Compound & Case & Method & Remark & Result \\
\hline
amorphous In2O3 (a-In2O3) & O atom (bonded to 4 In; 3.23 Å from the defect) at an O vacancy (charge +2; the missing O was bonded to 4 In; nearest metals In at 2.1 Å, In at 2.2 Å, In at 2.3 Å, In at 2.7 Å and In at 3.5 Å) & r2SCAN meta-GGA & such values missed their lab check; a learned potential made the glass; the structure isn't a minimum in HSE06; includes a lasting rearrangement of the glass; the sign means little, as η is near 1 & quadrupole coupling C_Q of ¹⁷O 2.48 MHz; field-gradient asymmetry η 0.94 \\
amorphous In-Ga-Zn-O (In:Ga:Zn = 1:3:2) & O atom (bonded to 2 Ga and 1 Zn; 3.35 Å from the defect) at an O vacancy (charge +2; the missing O was bonded to 1 Ga and 2 Zn; nearest metals Zn at 2.4 Å, Zn at 2.6 Å, Ga at 2.8 Å, Ga at 3.4 Å and Ga at 3.4 Å) & r2SCAN meta-GGA & such values missed their lab check; a learned potential made the glass & quadrupole coupling C_Q of ¹⁷O 4.78 MHz; field-gradient asymmetry η 0.60 \\
amorphous In-Ga-Zn-O (In:Ga:Zn = 4:2:3) & O atom (bonded to 3 In and 1 Zn; 3.18 Å from the defect) at an O vacancy (charge 0; the missing O was bonded to 1 In and 2 Ga; nearest metals Ga at 1.5 Å, In at 1.7 Å, Ga at 2.9 Å, In at 3.0 Å and Zn at 3.2 Å) & LAK on r2SCAN geometries & such values missed their lab check; a learned potential made the glass & quadrupole coupling C_Q of ¹⁷O -2.34 MHz \\
amorphous indium gallium oxide with an atomic In:Ga ratio of 1:1 & O atom (bonded to 2 In and 2 Ga; to 2 In and 1 Ga without the defect; 2.65 Å from the defect) at interstitial H (charge -1; as H on metal; nearest metals In at 1.9 Å, In at 2.3 Å, In at 2.7 Å, In at 3.2 Å and Ga at 3.4 Å) & LAK on r2SCAN geometries & such values missed their lab check; a learned potential made the glass; usually not the lowest form at this charge & quadrupole coupling C_Q of ¹⁷O -1.86 MHz \\
amorphous InGaZnO4 generated with a cooling rate of 270 K/ps & O atom (bonded to 1 In, 1 Ga and 2 Zn; 3.09 Å from the defect) at an O vacancy (charge +2; the missing O was bonded to 2 In and 1 Zn; nearest metals Zn at 2.0 Å, In at 2.5 Å, In at 2.6 Å, Zn at 2.8 Å and Zn at 3.0 Å) & r2SCAN meta-GGA & such values missed their lab check; a learned potential made the glass; includes a lasting rearrangement of the glass & quadrupole coupling C_Q of ¹⁷O 2.21 MHz; field-gradient asymmetry η 0.80 \\
amorphous indium gallium oxide with an atomic In:Ga ratio of 3:1 & O atom (bonded to 3 In and 1 Ga at 1.91 to 2.58 Å), sample 2, generated by quenching, no defect introduced & LAK on r2SCAN geometries & such values missed their lab check; a learned potential made the glass & quadrupole coupling C_Q of ¹⁷O -2.25 MHz \\
amorphous gallium zinc oxide with an atomic Ga:Zn ratio of 5:1 & O atom (bonded to 3 Ga; 2.82 Å from the defect) at an O vacancy holding one H (charge -1; as H on metal; the missing O was bonded to 2 Ga and 2 Zn; nearest metals Ga at 1.4 Å, Ga at 1.7 Å, Ga at 2.1 Å, Ga at 3.0 Å and Ga at 3.6 Å) & HSE06 on r2SCAN geometries & such values missed their lab check; a learned potential made the glass; metals trap two of the electrons, and in HSE06 such forms are almost never as stable as charge +1 & quadrupole coupling C_Q of ¹⁷O 6.60 MHz \\
amorphous gallium zinc oxide with an atomic Ga:Zn ratio of 1:1 & O atom (bonded to 1 Ga and 3 Zn; 3.39 Å from the defect) at interstitial H (charge -1; as H on metal; nearest metals Zn at 1.6 Å, Ga at 2.6 Å, Zn at 2.6 Å, Zn at 3.0 Å and Ga at 3.1 Å) & r2SCAN meta-GGA & such values missed their lab check; a learned potential made the glass; usually not the lowest form at this charge; the sign means little, as η is near 1 & quadrupole coupling C_Q of ¹⁷O 2.34 MHz; field-gradient asymmetry η 0.96 \\
amorphous In-Ga-Zn oxide (In:Ga:Zn = 1:3:6) & O atom (bonded to 1 Ga and 3 Zn; 3.54 Å from the defect) at an O vacancy holding two H (charge +2; as one H on metal and a hydroxyl; the missing O was bonded to 1 In, 1 Ga and 2 Zn; nearest metals Ga at 1.9 Å, Zn at 2.0 Å, Zn at 2.2 Å, In at 3.1 Å and Ga at 3.5 Å) & HSE06 on r2SCAN geometries & such values missed their lab check; a learned potential made the glass & quadrupole coupling C_Q of ¹⁷O 2.07 MHz \\
amorphous Ga2O3 (a-Ga2O3) & O atom (bonded to 3 Ga; 2.61 Å from the defect) at an O vacancy holding one H (charge -1; as H on metal; the missing O was bonded to 3 Ga; nearest metals Ga at 1.1 Å, Ga at 1.6 Å, Ga at 2.5 Å, Ga at 3.1 Å and Ga at 3.4 Å) & LAK on r2SCAN geometries & such values missed their lab check; a learned potential made the glass; metals trap two of the electrons, and in HSE06 such forms are almost never as stable as charge +1 & quadrupole coupling C_Q of ¹⁷O 5.24 MHz \\
amorphous indium gallium oxide with an atomic In:Ga ratio of 1:2 & O atom (bonded to 1 In and 2 Ga; 3.26 Å from the defect) at an O vacancy holding one H (charge +1; as H on metal; the missing O was bonded to 4 In; nearest metals In at 2.1 Å, In at 2.2 Å, In at 2.3 Å, Ga at 3.3 Å and In at 3.6 Å) & r2SCAN meta-GGA & such values missed their lab check; a learned potential made the glass & quadrupole coupling C_Q of ¹⁷O 5.13 MHz; field-gradient asymmetry η 0.73 \\
amorphous In-Ga-Zn-O (In:Ga:Zn = 3:1:2) & O atom (bonded to 1 In and 2 Ga at 1.84 to 2.34 Å), sample 6, generated by quenching, no defect introduced & r2SCAN meta-GGA & such values missed their lab check; a learned potential made the glass & quadrupole coupling C_Q of ¹⁷O 4.42 MHz; field-gradient asymmetry η 0.61 \\